First-principles data

Within MACE-MPA-0 (machine-learned potential), trigonal Al6Cu2IrPt [P3m1, no. 156] is found to have a min. optical phonon freq. at Γ (imag. as negative) of 64.48 cm^-1.
tetragonal MoO12W3 [I4mm, no. 107] was studied in evGW@r2SCAN, where its theoretical bandgap energy equals 1.5 eV.
Within rev-vdW-DF2, monoclinic GaIn3N2Sb2 [Pm, no. 6] is found to have an electronic DOS in a window of about ±0.2 eV centered on the Fermi energy of 0.298 states/eV per atom.
Within r2SCANh, trigonal GeMgSe3Zn [P3m1, no. 156] (P = 1.5 GPa) is found to have a theoretical bandgap energy of 0.6 eV.
rhombohedral InSbSeTe2 [R3m, no. 160] (P = 6 GPa) was studied in DFT-LDA, where its average volume per atom equals 25 Å³/atom.
orthorhombic S3SbSc4 [Pmm2, no. 25] was studied in DFT-LDA, where its electronic DOS in a window of about ±0.2 eV centered on the Fermi energy equals 0.534 states/eV per atom.
Within r2SCAN0, trigonal Al2As3In4P3 [P3m1, no. 156] is found to have a theoretical bandgap energy of 2.3 eV.
monoclinic CoMg5S6 [C2/m, no. 12] was studied in r2SCAN meta-GGA, where its mass per unit volume equals 3.026 g/cc, its avg. NN distance r_NN equals 2.541 Å, its unit-cell edge length a equals 6.305 Å, its b equals 10.92 Å, its cell length c equals 6.302 Å and its β (conventional cell) equals 109.5 degrees.
Within SOGGA, orthorhombic CoGe3Hf2Pd3 [Amm2, no. 38] (remark: doubtful: it includes the strain energy of another functional's geometry) is found to have a heat of formation of -0.6 eV/atom.
Within optB88-vdW, Sr2Cu2CdGe3 [Amm2] is found to have a heat of formation of -0.3 eV/atom.
tetragonal Li2PbS2Se2Sn [P-42m, no. 111] (P2 ordering, 67% unlike pairs) was studied in HLE16, where its conduction-band effective mass equals 1.21 m₀.
tetragonal OSeSr2 [P4/nmm, no. 129] was studied in HSE06 hybrid DFT, where its average volume per atom equals 25 Å³/atom.